DFT results

With transition-state theory on HSE06-D3(BJ)//r2SCAN+rVV10, we obtain for the reaction MoOF4 → MoOF3* + F* at a full inhibitor layer of acetic acid (bound by AcOH + NH2* → C2H3O2* + NH3; 4.3 per nm²) on a-Si₃N₄ slab terminated by NH₂ (4.3 nm⁻²) and NH (4.3 nm⁻²) (1.16 nm² cell, gas at 10 Pa) (remark: not checked against measurements; from a constrained structure, not a true saddle; its edge-sharing tetrahedra may be unusually reactive; one patch of a glass that a learned potential made; the slab has a lower form; the true top may be higher; with estimated vibrations) a log10 of the forward rate constant from the adsorbed state (s⁻¹) at 400 °C of 2.5.

Calculations on the reaction OH* + EtSH → SEt* + H2O (EtSH = ethanethiol) on amorphous Al2O3 with 7.2 OH per nm² (1.11 nm² cell, gas at 10 Pa) with transition-state theory on ωB97M-V//r2SCAN+rVV10 (remark: r2SCAN+rVV10 missed its lab check on sticking probabilities; an unconfirmed saddle; one patch of a glass that a learned potential made; other bonds change too; the slab has a lower form; with estimated vibrations) yield a log10 of the forward rate constant from the adsorbed state (s⁻¹) at 250 °C of 5.1.

Calculations on the reaction O-H* + MoCl5 → O-MoCl4* + HCl at a full inhibitor layer of butanethiol (bound by BuSH + OH* → C4H9S* + H2O; 3.1 per nm²) on a-Ta₂O₅ with an OH site density of 4.7 sites/nm² (1.27 nm² cell, gas at 10 Pa) with transition-state theory on rev-vdW-DF2//r2SCAN+rVV10 (remark: not checked against measurements; from a constrained structure, not a true saddle; one patch of a glass that a learned potential made; the reference layer relaxed to a lower form; the slab has a lower form; with estimated vibrations) yield a log10 of the forward rate constant from the adsorbed state (s⁻¹) at 400 °C of 3.2.

Calculations on the reaction Mo(MeCp)(CO)2(NO) → Mo(CO)2(NO)* + MeCp* (Mo(MeCp)(CO)2(NO) = dicarbonyl(methylcyclopentadienyl)(nitrosyl)molybdenum) on a-TiO₂ with an OH site density of 4.1 sites/nm² (1.46 nm² cell, gas at 10 Pa) with transition-state theory on optB88-vdW//r2SCAN+rVV10 (remark: r2SCAN+rVV10 missed its lab check on sticking probabilities; a lower path may exist; one patch of a glass that a learned potential made; the saddle may be that of another motion; with estimated vibrations) yield a log10 of the forward rate constant from the adsorbed state (s⁻¹) at 250 °C of -4.2.